DFT results

## H interstitial in amorphous In-Ga-O (In:Ga = 3:1)
HSE results
remark: a learned potential made the glass; probably too shallow; leaves out levels buried in the valence band; some of its traps are shallow in r2SCAN, and may ionise in a larger cell
σ of the occupied KS level of H over sites, charge -1: 0.26 eV

## interstitial H in amorphous In-Ga-Zn oxide (In:Ga:Zn = 2:1:2)
HSE06 (relaxed in HSE06) results
remark: a learned potential made the glass; probably too shallow; leaves out levels buried in the valence band
σ of the occupied KS level of H over sites, charge -1: 0.20 eV

## H interstitial in 1:4:1 (In:Ga:Zn) amorphous In-Ga-Zn oxide
r²SCAN results
remark: a learned potential made the glass; probably too shallow; leaves out levels buried in the valence band
σ of the occupied KS level of H over sites, charge -1: 0.23 eV

## H interstitial in amorphous In-Ga-O (In:Ga = 1:5)
HISS results
remark: a learned potential made the glass; leaves out levels buried in the valence band
σ of the occupied KS level of H over sites, charge -1: 0.24 eV

## H interstitial in amorphous Ga-Zn-O (Ga:Zn = 2:1)
HSE06 (relaxed in HSE06) results
remark: a learned potential made the glass; probably too shallow; leaves out levels buried in the valence band
σ of the occupied KS level of H over sites, charge -1: 0.29 eV

## H interstitial in 3:2:1 (In:Ga:Zn) amorphous In-Ga-Zn oxide
HSE results
remark: a learned potential made the glass; probably too shallow; leaves out levels buried in the valence band
σ of the occupied KS level of H over sites, charge -1: 0.19 eV

## H interstitial in 3:1:2 (In:Ga:Zn) amorphous In-Ga-Zn oxide
HISS results
remark: a learned potential made the glass; leaves out levels buried in the valence band
σ of the occupied KS level of H over sites, charge -1: 0.21 eV

## a-InGaZnO₄ with interstitial H
DD-PBE0 results
remark: a learned potential made the glass; leaves out levels buried in the valence band
σ of the occupied KS level of H over sites, charge -1: 0.23 eV

## H interstitial in 4:2:3 (In:Ga:Zn) amorphous In-Ga-Zn oxide
DD-PBE0 results
remark: a learned potential made the glass; leaves out levels buried in the valence band
σ of the occupied KS level of H over sites, charge -1: 0.23 eV

## interstitial H in amorphous In-Ga-Zn oxide (In:Ga:Zn = 10:1:1)
r²SCAN results
remark: a learned potential made the glass; probably too shallow; leaves out levels buried in the valence band
σ of the occupied KS level of H over sites, charge -1: 0.15 eV

## H interstitial in amorphous In-Ga-O (In:Ga = 1:2)
HSE06 (relaxed in HSE06) results
remark: a learned potential made the glass; probably too shallow; leaves out levels buried in the valence band
σ of the occupied KS level of H over sites, charge -1: 0.19 eV

## H interstitial in amorphous Ga-Zn-O (Ga:Zn = 1:5)
HSE06 (relaxed in HSE06) results
remark: a learned potential made the glass; probably too shallow; leaves out levels buried in the valence band
σ of the occupied KS level of H over sites, charge -1: 0.21 eV